DFT results

Compound; Symmetry; lab value; Method; Result
Sr2Cu3O4Cl2; I4/mmm; -; DFT (r2SCAN); "density 4.39 g/cm³; energy above competing phases 19 meV/atom; cohesive energy 4.43 eV/atom"
K2S3O10; C2; -; DFT-PBE; "density 2.07 g/cm³; cohesive energy 4.30 eV/atom"
CaEuH2Se; P3m1; -; r2SCAN+rVV10; "density 4.70 g/cm³; energy above competing phases 62 meV/atom; cohesive energy 3.70 eV/atom; states at Fermi level 0.31 per eV per atom"
Pb2MnO4; Fmm2; -; r2SCAN+rVV10; "density 9.59 g/cm³; energy above competing phases 78 meV/atom; cohesive energy 4.58 eV/atom"
K2AuAs; Cmcm; -; DFT (r2SCAN); "density 4.93 g/cm³; energy above competing phases -56 meV/atom; cohesive energy 2.63 eV/atom"
Ra2BiCoO6; I4/mmm; -; r2SCAN+U; "density 9.13 g/cm³; energy above competing phases 44 meV/atom"
IrCd2; Cmcm; -; DFT (r2SCAN); "density 11.02 g/cm³; states at Fermi level 0.48 per eV per atom"
LuZnAl; R-3m; -; DFT (r2SCAN); "density 8.03 g/cm³; energy above competing phases 22 meV/atom; cohesive energy 3.59 eV/atom; states at Fermi level 0.62 per eV per atom"
MnAlSb2O6; P-1; -; r2SCAN+rVV10; density 4.89 g/cm³
CsAuTeO5; C2/m; -; DFT (r2SCAN); "density 4.67 g/cm³; energy above competing phases -76 meV/atom; cohesive energy 3.62 eV/atom"
Ba3TiTc2O9; P-3m1; -; DFT (r2SCAN); "density 6.82 g/cm³; energy above competing phases -4 meV/atom; cohesive energy 6.01 eV/atom"
Co2Fe3O6; C2/m; -; DFT (r2SCAN); "density 5.72 g/cm³; energy above competing phases 128 meV/atom; cohesive energy 5.03 eV/atom"
YOs2C2; P-3m1; -; DFT (r2SCAN); "density 12.35 g/cm³; energy above competing phases 322 meV/atom; cohesive energy 7.07 eV/atom; states at Fermi level 0.55 per eV per atom"
Y2Te3; R-3m; -; DFT-PBE; "density 5.05 g/cm³; cohesive energy 4.51 eV/atom"
L12 YAl3; Pm-3m; YAl3 (phase not stated): density 3.613 g/cm³ (X-ray density); DFT (r2SCAN); "density 3.69 g/cm³; energy above competing phases 29 meV/atom; cohesive energy 4.16 eV/atom; states at Fermi level 0.27 per eV per atom"
LiEuSb; Pnma; -; DFT (r2SCAN); "density 5.95 g/cm³; energy above competing phases -90 meV/atom; cohesive energy 3.22 eV/atom; states at Fermi level 0.12 per eV per atom"